Computed values

At the r²SCAN+rVV10 level, triclinic C16H15N3S2 in P-1 shows a sulfur 3p occupation number per atom of 4.1 and an occupied S 3p band center relative to the valence band maximum of -2.16 eV.
At the r²SCAN+rVV10 shifted to the HSE06 gap level, orthorhombic RbCsHBr3 in Cmcm shows a refractive index along the a axis at 589 nm of 1.60, a n_b(589 nm) of 1.59 and an index of refraction along c at a wavelength of 589 nm of 1.75.
According to r²SCAN, monoclinic Co2TaB in P21/c has an average net Bader charge per Ta atom of 1.45 e, an average net Bader charge per Co atom of -0.33 e and an average net Bader charge per B atom of -0.78 e.
According to r²SCAN, hexagonal Ni12Sr2P7 in P-6 has a reflectance at 450 nm of 40 %, a reflectance at 550 nm of 51 %, a reflectance at 633 nm of 56 % and a reflectance at 650 nm of 56 %.
At the r²SCAN level, hexagonal PtNbSi in P-62m shows an average net Bader charge per Nb atom of 1.26 e, an average net Bader charge per Pt atom of -1.57 e and an average net Bader charge per Si atom of 0.31 e.
According to HSE06, GdPaO4 in R-3m has a theoretical minimum direct band gap of 5.04 eV and a theoretical E_gap with SO coupling of 4.80 eV.
At the r²SCAN level, LaAu2ZnGe in I-4m2 shows a reflectance at 450 nm of 53 %, a reflectance at 550 nm of 60 %, a reflectance at 633 nm of 61 % and a reflectance at 650 nm of 61 %.
At the r²SCAN level, monoclinic Hf3Mn2S8 in C2/m shows a 44 component of the elastic stiffness tensor in Voigt notation of 37.0 GPa, a 55 component of the elastic stiffness tensor in Voigt notation of 29.0 GPa, a 66 component of the elastic stiffness tensor in Voigt notation of 15.4 GPa, a 15 component of the elastic stiffness tensor in Voigt notation of 19.8 GPa, a 25 component of the elastic stiffness tensor in Voigt notation of 1.6 GPa and a 35 component of the elastic stiffness tensor in Voigt notation of 10.3 GPa.
At the r²SCAN+rVV10 shifted to the HSE06 gap level, monoclinic LaBaSb2Se6 in P21/c shows a long-wavelength index of refraction of 3.26, an ε_inf of 10.6, a RI at 589 nm of 4.06, a birefringence in the long-wavelength limit of 0.486, a Δn at 589 nm of 1.126 and an energy at which direct absorption first reaches 1 per micrometre of 1.64 eV.
According to r²SCAN+rVV10, tetragonal IrLa5S4 in I4/m has a Fermi-level density of states g(E_F) in the presence of SOC of 0.83 per eV per atom and a cohesive energy including spin-orbit coupling of 6.08 eV/atom.
According to r²SCAN, NbGe in P213 has a CIELAB lightness of 75, a CIELAB a* (+ red, − green) of 3, a CIELAB yellow-blue coordinate b* of 4 and a CIELAB chroma of 5.
At the r²SCAN level, MoMnGaC in P63mc shows a gallium 4p occupation number per atom of 2.2, a gallium 4p band centre (filled states only, Fermi level at zero) of -3.89 eV, a carbon 2p occupation number per atom of 3.2 and a carbon 2p band centre (filled states only, Fermi level at zero) of -5.58 eV.
At the r²SCAN level, BaSrBr2F2 in P4mm shows an E_f of -3.40 eV/atom.
According to r²SCAN, tetragonal Co2LaB2N in I4/mmm (remark: metallic, and in good metals electrons carry most of the heat) has a ratio of bulk modulus to shear modulus of 2.28, a longitudinal sound velocity of 6.66 km s⁻¹, a transverse sound velocity of 3.50 km s⁻¹, a Debye velocity of 3.92 km s⁻¹, a θ_Debye of 524 K and a minimum lattice contribution to the thermal conductivity of 1.5 W m-1 K-1.
At the r²SCAN+rVV10 level, orthorhombic Rb5I4Cl in Immm shows a rubidium 4p occupation number per atom of 6.0, an occupied Rb 4p band center relative to the valence band maximum of -9.39 eV, an iodine 5p occupation number per atom of 5.7, an occupied I 5p band center relative to the valence band maximum of -0.49 eV, a chlorine 3p occupation number per atom of 5.8 and an occupied Cl 3p band center relative to the valence band maximum of -1.25 eV.
At the r²SCAN level, monoclinic V3Zr2Ge4 in P21/c shows a germanium 4p occupation number per atom of 3.0 and a germanium 4p band centre (filled states only, Fermi level at zero) of -3.75 eV.